compound, space group, case, experimental value, method, remark, electron affinity [eV]
K2PbSSe, P21/m, "(010) surface, 10.8 Å film", -, r2SCAN+rVV10, -, 2.4
Ge4SiSn(010) surface, "Cm, No. 8", H-terminated 8.2 Å slab, -, PBEsol, -, 3.5
ordered Zr0.5Ti0.5Se2, "C2/m, No. 12", "nanosheet, 2-layer", -, HSE06+D3(BJ), doubtful: this k-mesh is coarse for a metal, 5.3
CuHoS2(100) surface, "Pnma, No. 62", 6.7 Å thick, -, HSE06, not the ground state, 3.2
ordered Sr0.8Ca0.2O(001) surface, "I4/m, No. 87", 7.6 Å thick, -, N12-SX, -, 1.0
ordered In0.5Ga0.5As, -, "(110)-oriented slab, ca. 8 Å thick, outermost arsenic exchanged for antimony", -, LDA, -, 4.0
Ba2Si(001) surface, "Pnma, No. 62", 10.0 Å thick, -, r2SCAN+D3(BJ), -, 1.7
NaInSe2, R-3m, "(11-20) surface, 7.9 Å film", -, PBE0@PBE, -, 3.1
MoSe4Ta, "Cm, No. 8", "nanosheet, 1 monolayer", -, BEEF-vdW, -, 5.4
ordered In0.5Al0.5Se(100) surface, "C2/c, No. 15", 12.0 Å thick, -, PBEsol, -, 5.1
CdHgTe3Zn(11-20) surface, "P3m1, No. 156", 9.0 Å thick, -, r2SCAN, -, 3.9
Ge2H3Si10, -, nanosheet, -, PBEsol, -, 3.8
Cl4Cs2O2Os(100) surface, "I4/mmm, No. 139", 7.2 Å thick, -, r2SCAN+rVV10, -, 4.2
O4SnZn2(110) surface, "Cmmm, No. 65", 4.8 Å thick, O4SnZn2 (Fd-3m): electron affinity = 4.1 eV, HSE06, -, 3.8
Al2CS, I-42d, "(110) surface, 10.6 Å film", -, WC, -, 3.9
ordered Cd0.25Zn0.75S(100) surface, "Pmn2_1, No. 31", 9.6 Å thick, -, r2SCAN, -, 3.6
Br3ClMgRb2(100) surface, "Immm, No. 71", 10.0 Å thick, -, r2SCAN, -, 1.6
AuI, "C2/m, No. 12", "nanosheet, 4-layer", -, rVV10, -, 3.7
AuCuF6, R-3, "(11-20) surface, 10.6 Å film", -, rVV10, -, 8.5
AuBr3K(100) surface, "C2/m, No. 12", 10.8 Å thick, -, HSE06, -, 4.9
Cu2MgSe2(11-20) surface, "R-3m, No. 166", 11.7 Å thick, -, HSE06, -, 3.9
PRbZn(11-20) surface, "P6_3/mmc, No. 194", 10.1 Å thick, -, optPBE-vdW, -, 2.7
Te4W3(0001) surface, "R-3, No. 148", 7.8 Å thick, -, HSE06, -, 4.5
I3Pu, "Cmcm, No. 63", "nanosheet, 2-layer", -, r2SCAN+D3(BJ), -, 5.3